With r2SCAN+U, we obtain for the (10-14) surface plane of rhombohedral Mg2Fe2ZrTi(PO4)6 (space group No. 146) (remark: may be polar) a surface energy σ of 0.7 J m-2.

Calculations on the (100) surface plane of monoclinic CuMn2O5 (space group No. 15) with r2SCAN+U+rVV10 yield a surface energy σ of 1.2 J m-2.

With PBEsol, we obtain for the (011) surface of Zr4AlC2 (space group Cmcm) a surface energy σ of 2.1 J m-2.

With PBEsol, we obtain for the (10-10) surface plane of Cr2GaC MAX phase a surface energy σ of 2.0 J m-2.

With r2SCAN, we obtain for the (010) surface plane of monoclinic KAgBiCl5 (space group No. 15) a surface energy σ of 0.2 J m-2.

Calculations on the (100) surface of YPd2Ga (space group Pnma) with r2SCAN yield a surface energy σ of 1.4 J m-2.

Calculations on the (110) surface plane of sodalite-type Ca4Al6O12S (space group No. 217) with r2SCAN (remark: may be polar) yield a surface energy σ of 1.5 J m-2.

With r2SCAN, we obtain for the (100) surface plane of cubic Ba4Bi3MgO12 (space group No. 229) a surface energy σ of 0.9 J m-2.

With r2SCAN, we obtain for the (010) surface plane of orthorhombic Fe5Sn (space group No. 65) a surface energy σ of 1.8 J m-2.

Calculations on the (010) surface plane of monoclinic Sr5W3O14 (space group No. 9) with r2SCAN yield a surface energy σ of 0.8 J m-2.

With r2SCAN, we obtain for the (100) surface plane of monoclinic NiFeS4 (space group No. 14) a surface energy σ of 0.8 J m-2.

With r2SCAN, we obtain for the (010) surface plane of triclinic Nb48BeSi15 (space group No. 1) a surface energy σ of 2.5 J m-2.

Calculations on the (201) surface plane of tetragonal BaTe3 (space group No. 113) with r2SCAN (remark: perhaps lowered by a distortion) yield a surface energy σ of 0.3 J m-2.

Calculations on the (131) surface plane of orthorhombic MnRh6Zn5 (space group No. 65) with r2SCAN yield a surface energy σ of 2.1 J m-2.

With r2SCAN, we obtain for the (01-12) surface plane of rhombohedral AgAu3S2 (space group No. 166) a surface energy σ of 0.3 J m-2.

Calculations on the (210) surface of ZrTaN2 (space group P4/mmm) with r2SCAN yield a surface energy σ of 1.8 J m-2.

With r2SCAN, we obtain for the (100) surface plane of cubic Ti2ReIn (space group No. 225) a surface energy σ of 2.2 J m-2.

Calculations on the (100) surface plane of defect chalcopyrite ZnAl2Te4 with r2SCAN yield a surface energy σ of 0.4 J m-2.

With r2SCAN, we obtain for the (31-1) surface of HfTiC (space group C2/m) a surface energy σ of 1.9 J m-2.

With r2SCAN, we obtain for the (010) surface plane of orthorhombic Y2AuTe (space group No. 63) a surface energy σ of 0.3 J m-2.

Calculations on the (001) surface plane of MgSiO3 post-perovskite with r2SCAN yield a surface energy σ of 1.2 J m-2.

With r2SCAN, we obtain for the (011) surface of Er2Si2O7 (space group P21/c) a surface energy σ of 1.4 J m-2.

With r2SCAN, we obtain for the (212) surface plane of orthorhombic SrCdO2 (space group No. 62) a surface energy σ of 1.1 J m-2.

With r2SCAN, we obtain for the (021) surface plane of orthorhombic Ta4Nb8O28BrF3 (space group No. 65) (remark: perhaps lowered by a distortion) a surface energy σ of 0.5 J m-2.

With r2SCAN+rVV10, we obtain for the (331) surface plane of Heusler Fe2VAl (spin polarisation off) a surface energy σ of 4.0 J m-2.

With r2SCAN+rVV10, we obtain for the (11-26) surface plane of rhombohedral BaCu2Ga (space group No. 166) a surface energy σ of 1.0 J m-2.

With r2SCAN+rVV10, we obtain for the (11-20) surface plane of rhombohedral GaSn2Bi (space group No. 160) a surface energy σ of 0.7 J m-2.

Calculations on the (301) surface plane of tetragonal Zr2NbSi2 (space group No. 127) with r2SCAN yield a surface energy σ of 2.4 J m-2.

With r2SCAN+rVV10, we obtain for the (01-11) surface of 1T-MoS2 (space group P-3m1) (remark: perhaps lowered by a distortion) a surface energy σ of 0.3 J m-2.

With r2SCAN, we obtain for the (10-14) surface of Li2CaAu3 (space group P63/mmc) a surface energy σ of 0.8 J m-2.

Calculations on the (21-30) surface plane of hexagonal Mg8ZnN6 (space group No. 193) with r2SCAN yield a surface energy σ of 1.5 J m-2.

With r2SCAN, we obtain for the (011) surface plane of orthorhombic ZrVFe (space group No. 38) a surface energy σ of 2.3 J m-2.